- BaSrPtAl intermetallic (P3m1, no. 156): r2SCAN+rVV10 energy of formation -0.62 eV per atom
- Cs3BN2 (I4/mmm, no. 139): r2SCAN+rVV10 energy of formation -0.53 eV per atom
- SrHCl (P4/nmm, no. 129): r2SCAN energy of formation -1.82 eV per atom
- RbBr2F (P4/mmm, no. 123): r2SCAN energy of formation -1.47 eV per atom
- ZrTa3C4 (C2/m): r2SCAN energy of formation -0.79 eV per atom
- GaAlS3 (gallium aluminum sulfide) (Cc, no. 9): r2SCAN energy of formation -1.03 eV per atom
- SmPaO4 (samarium protactinium oxide) (I41/amd, no. 141): r2SCAN energy of formation -3.99 eV per atom
- WBe71 (P-62m): r2SCAN energy of formation 0.04 eV per atom